{"formula": "LaInGaH", "sg": "P-6m2, #187", "xc": "r²SCAN", "bulk modulus [GPa]": 67}
{"formula": "CaNi2Si", "sg": "P63/mmc, #194", "xc": "GGA-PBE", "bulk modulus [GPa]": 81}
{"formula": "Ti3Si4Sb2", "sg": "Cmcm, #63", "xc": "GGA-PBE", "bulk modulus [GPa]": 117}
{"formula": "Li2PtGe", "sg": "F-43m", "xc": "r²SCAN", "bulk modulus [GPa]": 99}
{"formula": "BeWN2", "sg": "R3m", "xc": "r²SCAN", "bulk modulus [GPa]": 307}
{"formula": "KBiIn2O6", "sg": "C2/m, #12", "xc": "r²SCAN", "bulk modulus [GPa]": 49}
{"formula": "CsCl-type NiBe", "case": "no spin", "xc": "r²SCAN", "bulk modulus [GPa]": 199}
{"formula": "Mn2Al3Si", "sg": "C2, #5", "xc": "GGA-PBE", "bulk modulus [GPa]": 150}
{"formula": "TiTaV2C4", "sg": "I4/mmm", "xc": "r²SCAN", "bulk modulus [GPa]": 306}
{"formula": "CaAlSi", "sg": "I41md, #109", "xc": "r²SCAN", "bulk modulus [GPa]": 65}
{"formula": "NdTcB2O8", "sg": "P-1, #2", "case": "no spin", "xc": "r2SCAN+rVV10", "bulk modulus [GPa]": 28}
{"formula": "RbSbTeO6", "sg": "Imma, #74", "xc": "r²SCAN", "bulk modulus [GPa]": 127}
{"formula": "Os2WAl", "sg": "Fm-3m, #225", "xc": "r²SCAN", "bulk modulus [GPa]": 310}
{"formula": "Nd3Cu3As4", "sg": "I-43d, #220", "xc": "r2SCAN+rVV10", "bulk modulus [GPa]": 93}
{"formula": "Hf2N2S", "sg": "P-3m1, #164", "xc": "r²SCAN", "bulk modulus [GPa]": 178}
{"formula": "GdTa4C5", "sg": "I4/m, #87", "xc": "r²SCAN", "bulk modulus [GPa]": 282}